DFT results

A sheet of MnSeTe [P3m1] (1 layer) was studied in LDA (remark: doubtful), where its vacuum work function equals 4.67 eV.
Neutral Ga_P in Ga3NP2 [Imm2] (30-atom cell, chemical potentials of the pure elements) was studied in LDA (remark: doubtful: it includes the strain energy of another functional's geometry), where its E_form equals 2.24 eV.
Cu_Zn in chalcopyrite zinc tin phosphide [I-42d] (sublattice concentration 1/8) was studied in PET-OMAD-S+D3(BJ) (machine-learned potential), where its ΔE_sub equals 0.67 eV.
Within PBEsol, Mo_Ta in GaCoTaLi [F-43m] (sublattice concentration 1/8) is found to have a ΔE_sub of 1.43 eV.
FeScGe [I4/mmm] was studied in PBEsol, where its vt (polycrystal) equals 3.261 km s⁻¹ and its elastic-constant Debye temperature TD equals 431.5 K.
Within r2SCAN, B_C (site 3 of 7) in SiC (silicon carbide) [Cm] (14.3% B doping) is found to have an a of 22.62 Å, a b of 3.046 Å, a lattice parameter c of 4.476 Å, a mean distance between the dopant and its 4 nearest neighbours of 1.774 Å and a lattice volume change on a per-atom basis of 2.321 %.
Within r2SCAN+rVV10, Al_Ag (site 2 of 2) in Ag3PSe4 [Pmn2_1] (sublattice concentration 1/12) is found to have a ΔE_sub of -0.56 eV.
Within r2SCAN+D3(BJ), a two-dimensional crystal of InYI6 [C2] (1 layer thick) is found to have a cleavage energy of 0.17 J/m².
Cu3Na3P2Se2S6 [P1] was studied in r2SCAN, where its ρ_calc equals 3.332 g cm⁻³, its average distance from each atom to its closest neighbor equals 2.247 Å, its a equals 6.188 Å, its b equals 6.267 Å, its lattice parameter c equals 8.642 Å and its mean nearest-neighbour (NN) distance of sulfur for a coordination number of 2 equals 2.177 Å.
Within WC, Al5AgSe8 [P-42m] is found to have a ΔHf of -0.77 eV per atom.
The (110) surface of MoRu3Al2 [P4/mmm] (6.3 Å film) was studied in PBEsol (remark: doubtful: this method may have relaxed the cell to another structure than the given one), where its vacuum work function equals 4.89 eV.
Within MVS, a (11-20)-oriented film of ZnCuPt2Sc4 (approximately 9 Å thick, {110} in cubic notation) is found to have a vacuum work function of 3.74 eV.
Neutral Pd_i in PdPt4MnAs [P4/mmm] (supercell of 28 atoms) was studied in PBEsol, where its near-Fermi-level density of states (DOS, window half-width ≈ 0.4 eV) equals 0.428 states/eV per atom, its DOS spin polarization near EF equals 34.28 %, its net spin magnetisation per cell equals 17.27 μB and its maximum local spin moment equals 3.990 μB.
Within HSEsol, LaCrS3 [Pnma] is found to have a calculated bandgap energy of 0.62 eV.
Within LDA, As substituting for N (site 3 of 4) in In5GaN4Sb2 [Cm] (8.33% As) is found to have a near-Fermi-level density of states (DOS, window half-width ≈ 0.4 eV) of 0.173 states/eV per atom.
A (100)-oriented film of WB (tungsten monoboride) (approx. thickness 10 Å, Fe instead of the outermost W) was studied in HSE06, where its near-Fermi-level density of states (DOS, window half-width ≈ 0.2 eV) equals 0.257 states/eV per atom, its DOS spin polarization near EF equals -5.52 % and its maximum local spin moment equals 2.796 μB.
Within WC, the Zr4GeC2S (11-20) surface [P-6m2] (6.7-Å-thick slab) is found to have a vacuum work function of 2.62 eV.
Within PET-OMAD-S (machine-learned potential), BiHgAs [R3m] is found to have a lowest zone-center optical phonon frequency (negative if imaginary) of 46.89 cm-1.
Within mBEEF, BaRu2O6 [Pbam] (remark: doubtful: it includes the strain energy of another functional's geometry) is found to have a ΔHf of -1.59 eV per atom.
A neutral As vacancy (site 3 of 4) in In3Ga3P2As4 [P1] (24-atom cell, from the pure elements) was studied in r2SCAN, where its E_form equals 2.40 eV.
Within HSE12s, neutral C_i in Pd4W [R-3m] (supercell of 35 atoms) is found to have a near-Fermi-level density of states (DOS, window half-width ≈ 0.4 eV) of 0.685 states/eV per atom.
Within HSE06, the Sn2Ni3Sb2 (0 1 0) surface [Cm] (8.1-Å-thick slab) (remark: doubtful: it includes the strain energy of another functional's geometry) is found to have a specific surface energy of 0.94 J/m².
the HgCaBr2 (11-20) surface [R-3m] (18.7-Å-thick slab) was studied in LDA (remark: doubtful: the cells may differ in a second way, such as a distortion that only some of them made, so their differences needn't come from the stated change), where its electron affinity (EA) equals 3.02 eV.
the SnRh3 (10-10) surface [P6_3/mmc] (14.5-Å-thick slab) was studied in r2SCAN (remark: doubtful), where its near-Fermi-level density of states (DOS, window half-width ≈ 0.2 eV) equals 0.759 states/eV per atom.